Ni3Sb in Pm-3n by r2SCAN (remark: doubtful: the average over energy may be far from the value at the Fermi level itself, and can even change the other way) → mean density of states in a window of roughly ±0.4 eV centred on E$_{F}$ 1.096 states/eV per atom